Calculated properties

SevenNet-0 (machine-learned potential) predicts that Cl₆KRe (Fm3̄m) has an isotropic Poisson ratio (VRH) of 0.311, a speed of sound (longitudinal, polycrystalline) of 2.420 km/s, a polycrystalline transverse sound velocity of 1.268 km/s and a Debye characteristic temperature from elastic data of 121.3 K.
r²SCAN predicts that Ba2UNiO6 (Fm-3m) has an isotropic Poisson ratio (VRH) of 0.299, a speed of sound (longitudinal, polycrystalline) of 5.161 km/s, a polycrystalline transverse sound velocity of 2.764 km/s and a Debye characteristic temperature from elastic data of 377.3 K.
PBEsol predicts that Au₂NiPd₃Zn₂ (Fmmm) has an isotropic Poisson ratio (VRH) of 0.366, a speed of sound (longitudinal, polycrystalline) of 4.335 km/s, a polycrystalline transverse sound velocity of 1.993 km/s and a Debye characteristic temperature from elastic data of 275.1 K.
MACE-MPA-0 (machine-learned potential) predicts that Ni₅PdTe₈ (F4̄3m) has an isotropic Poisson ratio (VRH) of 0.346, a speed of sound (longitudinal, polycrystalline) of 3.816 km/s, a polycrystalline transverse sound velocity of 1.852 km/s and a Debye characteristic temperature from elastic data of 219.2 K.
PBEsol gives Ba₂CoO₆U (Fm3̄m) an isotropic Poisson ratio (VRH) of 0.323, a speed of sound (longitudinal, polycrystalline) of 5.052 km/s, a polycrystalline transverse sound velocity of 2.582 km/s and a Debye characteristic temperature from elastic data of 356.2 K.
PBEsol gives BaNiSn (P2₁3) an isotropic Poisson ratio (VRH) of 0.338, a speed of sound (longitudinal, polycrystalline) of 3.447 km/s, a polycrystalline transverse sound velocity of 1.705 km/s and a Debye characteristic temperature from elastic data of 190.4 K.
PBEsol predicts that BiSTe (C2/m) has an isotropic Poisson ratio (VRH) of 0.343, a speed of sound (longitudinal, polycrystalline) of 2.694 km/s, a polycrystalline transverse sound velocity of 1.317 km/s and a Debye characteristic temperature from elastic data of 142.5 K.
rVV10 predicts that MoNbS₈TaZr (Pmm2) has an isotropic Poisson ratio (VRH) of 0.301.
HSE06 predicts that Ca₆O₈Ta (Fm3̄m) has an isotropic Poisson ratio (VRH) of 0.230.
LDA predicts that H₆K₂LiRh (Fm3̄m) has an isotropic Poisson ratio (VRH) of 0.262, a speed of sound (longitudinal, polycrystalline) of 4.758 km/s, a polycrystalline transverse sound velocity of 2.703 km/s and a Debye characteristic temperature from elastic data of 400.1 K.
PBEsol predicts that Ba2Au (Fd-3m) has an isotropic Poisson ratio (VRH) of 0.305, a speed of sound (longitudinal, polycrystalline) of 1.904 km/s, a polycrystalline transverse sound velocity of 1.007 km/s and a Debye characteristic temperature from elastic data of 92.66 K.
vdW-DF-cx gives Ti3SnC (Pm-3m) an isotropic Poisson ratio (VRH) of 0.379, a speed of sound (longitudinal, polycrystalline) of 5.917 km/s, a polycrystalline transverse sound velocity of 2.612 km/s and a Debye characteristic temperature from elastic data of 355.8 K.
PBEsol predicts that RaSnF6 (R-3) (remark: doubtful) has an isotropic Poisson ratio (VRH) of 0.227.
PET-OMAD-S (machine-learned potential) gives PtZr₃ (Pm3̄n) an isotropic Poisson ratio (VRH) of 0.335, a speed of sound (longitudinal, polycrystalline) of 4.391 km/s, a polycrystalline transverse sound velocity of 2.186 km/s and a Debye characteristic temperature from elastic data of 271.6 K.
HSE06 gives BaPdSr₃ (Pm3̄m) an isotropic Poisson ratio (VRH) of 0.258.
HSE03 predicts that CuInPdRh (F4̄3m) has an isotropic Poisson ratio (VRH) of 0.332.